[r2SCAN ΔSCF on r2SCAN+rVV10 geometries] clean W(110), W atom (in C5O5W; bonded to 5 C, and to 3 W of the surface) of the adsorbed product of the step W(CO)6 → W(CO)5* + CO*, surface coverage 0.88 nm⁻² (remark: its lab check passed, but had no case like this; the product may have lower forms; less sure for a transition metal in a compound): W 4f7/2 core-level binding energy (CLBE, Fermi-level reference, aligned to one measured peak) = 31.02 eV, EB(W 4f7/2) − EB(substrate W 4f7/2) = -0.37 eV, initial-state W 4f7/2 chemical shift referenced to the substrate signal = -0.59 eV, final-state (screening) contribution to the W 4f7/2 binding energy shift from the substrate line = 0.22 eV